Pr-doped tetragonal (P42/nmc) ZrO2 with Pr on 18.8% of cation sites and compensating vacancies on 4.69% of O sites, zero pressure, one Zr26Pr6O61 SQS; r²SCAN (remark: the same calculation in r2SCAN+rVV10 missed its lab check; the tetragonal cell is distorted, and is tetragonal only on average; nearer to cubic than to tetragonal); energy relative to the monoclinic phase: -81.0 meV per formula unit
tetragonal ZrO2:Al,Mo (P42/nmc, 12.5% Al and 6.25% Mo relative to all cations), zero pressure, one Zr26Al4Mo2O64 SQS; r2SCAN+rVV10 (remark: this method missed its lab check; the monoclinic phase is strongly distorted; the tetragonal cell is distorted, and is tetragonal only on average); energy relative to the monoclinic phase: -12.3 meV per formula unit
tetragonal ZrO2:Ga,V (P42/nmc, 6.25% Ga and 6.25% V relative to all cations), zero pressure, one Zr28Ga2V2O64 SQS; GGA-PBEsol (remark: the same calculation in r2SCAN+rVV10 missed its lab check; the tetragonal cell is distorted, and is tetragonal only on average); energy relative to the monoclinic phase: 11.9 meV per formula unit
La,P co-doped antipolar orthorhombic Pbca HfO2 with 9.38% La and 9.38% P on the cation sites, zero pressure, one Hf26La3P3O64 SQS; HSE06 on r2SCAN+rVV10 geometries (remark: not checked against measurements); energy relative to the monoclinic phase: 110.0 meV per formula unit
tetragonal HfO2:Al,P (P42/nmc, 9.38% Al and 9.38% P relative to all cations), zero pressure, one Hf26Al3P3O64 SQS; HSE06 on r2SCAN+rVV10 geometries (remark: the same calculation in r2SCAN+rVV10 missed its lab check; the tetragonal cell is distorted, and is tetragonal only on average); energy relative to the monoclinic phase: 29.9 meV per formula unit
tetragonal ZrO2:Si,Ti (P42/nmc, 6.25% Si and 6.25% Ti relative to all cations), zero pressure, one Zr28Si2Ti2O64 SQS; r²SCAN (remark: the same calculation in r2SCAN+rVV10 missed its lab check; the monoclinic phase is strongly distorted); energy relative to the monoclinic phase: 0.8 meV per formula unit